DFT results

crystal	symmetry	system	method	remark	result
AlN	P6₃mc	ordered Y-for-Al substitution (1 per 8 Al sites), wurtzite, charge-neutral Al₇YN₈ supercell, space group P3m1, (101̄0)[1̄21̄0] shear, other stress components relaxed	r2SCAN	not checked against measurements; earlier instabilities weren't tested	ideal shear strength (ISS) taken as the first peak in true stress 13.8 GPa; engineering shear strain γ at the ideal shear strength 24.5 %; solute-induced relative change in the ideal shear strength (ISS) of the host -30.9 %
Si	Fd-3m	under a constant hydrostatic tension of 2 GPa, in shear on (111) along [11-2], other stresses relaxed, stress and strain counted from the hydrostatic state	HSE06 on r2SCAN geometries	not checked against measurements	estimated ideal shear strength (ISS) at the peak strain from r2SCAN 9.57 GPa